Simulation summary

crystal, symmetry, method, remark, energy of mixing from NiAsSe3 and RhAsSe3 in the C2/m structure [meV/atom]
RhNiAs2Se6, C2, rev-vdW-DF2, doubtful: the cell and its end members may not have kept one structure, 12.96